harmonic transition-state theory on optB88-vdW//rev-vdW-DF2 run on the reaction H2O* → OH* + H* on Si-terminated tetragonal MoSi2(112) precovered with 12.1 O per nm², 1.24 nm² cell (remark: the same calculation in rev-vdW-DF2 missed its lab check on clean surfaces' barriers; the surface itself rearranges; the layer rearranges into a higher form than its reference, and a lower one may exist; the layer has a lower arrangement that the search missed; may include a further rebuilding of the surface) finished: lg(k_rev/s⁻¹) at 300 °C, site-normalised, unit coverages = -0.7